DFT results

Formula	Symmetry	System	Theory	Remark	Cleaving energy [J/m²]
S4SnZr	Pmn21	2D slab, 2 layers	r2SCAN+rVV10	-	0.28
Hf2SnS4Se2	Cm	sheet, 2 layers	r2SCAN+D3(BJ)	-	0.31
Ni5AlSe2	I4/mmm	sheet, 1 layer	r2SCAN+rVV10	-	0.44
PtOF2	Pca21	sheet, 2 layers	HSE06+D3	-	0.24
CaMnCl6	C2	sheet, 2 layers	rVV10	-	0.22
HfS6TiZr	Cm	2D slab, 1 layer	PET-OMat-S+D3(BJ) (machine-learned potential)	-	0.43
PtS8Sn3	P2/m	2D slab, 2 layers	r2SCAN+D3(BJ)	-	0.32
HfSeTe	P21/m	sheet, 2 layers	rev-vdW-DF2	-	0.31
Al2Mg2Se5	P-3m1	2D slab, 2 layers	r2SCAN+D3(BJ)	-	0.25
GeSeTe	Pmm2	2D slab, 2 layers	LDA	-	0.35
AsNi5Te2	I4/mmm	2D slab, 3 layers	r2SCAN+D3(BJ)	doubtful	0.57
HfSe8Ta2Ti	Cm	2D slab, 1 layer	rVV10	-	0.46
Hf3S9TeZr2	Cm	2D slab, 2 layers	r2SCAN+D3(BJ)	-	0.32
α-magnesium chloride	R-3m	2D slab, 1 layer	HSE06+D3	-	0.15
tungstenite (tungsten disulfide)	P63/mmc	2D slab, 4 layers	r2SCAN+D3(BJ)	-	0.49
CoSeBr	Pmmn	sheet, 1 layer	r2SCAN+rVV10	-	0.29